DFT results

- H-terminated Si(110) except at the reaction site, reaction C2H4(g) → C2H4* (addition to dangling bonds; one C atom bonds to each site) at two top atoms that face each other across a trough (bare Si and bare Si), 1.25 nm² cell: transition-state theory on rev-vdW-DF2//r²SCAN+rVV10 (remark: r2SCAN+rVV10 missed its lab check on barriers; the saddle may be that of another motion) log₁₀ of the first-order rate constant for reaction from the adsorbed state, in s⁻¹, at 800 °C 10.5, log₁₀ of the first-order rate constant for reaction from the adsorbed state, in s⁻¹, at 1000 °C 10.8
- β-Si3N4(0001) with 6.0 NH2 and 6.0 NH per nm², etch step (*N)ZrF3 + HF(g) + H2O(g) → *NH + H2O(g) + ZrF4(g) (HF breaking the last Zr-N back bond, with H2O as the proton's relay; once the site has reacted with 2 HF; Zr in place of the reacting Si atom; the site also has a dative bond to *NH2), 1.50 nm² cell: transition-state theory on r²SCAN+rVV10 (remark: this method missed its lab check on barriers; a higher saddle may lie on the way; the products lie above the transition state) base-10 logarithm of the first-order rate constant in s⁻¹ for reaction of the adsorbed reactant at 25 °C -5.5, base-10 logarithm of the first-order rate constant in s⁻¹ for reaction of the adsorbed reactant at 250 °C 2.2, base-10 logarithm of the first-order rate constant in s⁻¹ for reaction of the adsorbed reactant at 600 °C 6.2
- H-terminated Ge(110) except at the reaction site, reaction Si(SiH3)4(g) → Si(SiH3)3* + SiH3* (dissociative adsorption) at two bonded surface atoms (bare Ge and bare Ge), 1.36 nm² cell: transition-state theory on HSE06-D3(BJ)//r²SCAN+rVV10 with a ωB97M-V cluster correction (remark: r2SCAN+rVV10 missed its lab check on barriers) log₁₀ of the first-order rate constant for reaction from the adsorbed state, in s⁻¹, at 300 °C 2.0, log₁₀ of the first-order rate constant for reaction from the adsorbed state, in s⁻¹, at 400 °C 3.6, log₁₀ of the first-order rate constant for reaction from the adsorbed state, in s⁻¹, at 500 °C 4.8
- α-cristobalite SiO$_{2}$(101) terminated by 4.9 non-geminal single silanol groups per nm², reaction O-VCl3* + H2O + H2O → O-VCl2(OH)* + HCl + H2O (co-reactant's ligand exchange; following O-H* + VCl4 → O-VCl3* + HCl; the grafted V is bonded to one O and one OH of the surface), 1.63 nm² cell: transition-state theory on rev-vdW-DF2//r²SCAN+rVV10 (remark: r2SCAN+rVV10 missed its lab check on barriers; the products lie above the transition state) log₁₀ of the first-order rate constant for reaction from the adsorbed state, in s⁻¹, at 100 °C 3.7, log₁₀ of the first-order rate constant for reaction from the adsorbed state, in s⁻¹, at 200 °C 5.4, log₁₀ of the first-order rate constant for reaction from the adsorbed state, in s⁻¹, at 300 °C 6.6, log₁₀ of the first-order rate constant for reaction from the adsorbed state, in s⁻¹, at 400 °C 7.4
- clean α-Al$_{2}$O$_{3}$(0001), ligand transfer O* + COF2 → O-COF* + F*, which hands F to a top Al atom (originally bonded to 3 O), 1.37 nm² cell: transition-state theory on RPBE//r²SCAN+rVV10 (remark: not checked against measurements; a barrierless path may exist; a higher saddle may lie on the way; the saddle covers only a later part of the step) log10 of the first-order rate constant in s⁻¹ for reaction of the adsorbed reactant at 150 °C 9.9, log10 of the first-order rate constant in s⁻¹ for reaction of the adsorbed reactant at 250 °C 10.3, log10 of the first-order rate constant in s⁻¹ for reaction of the adsorbed reactant at 350 °C 10.6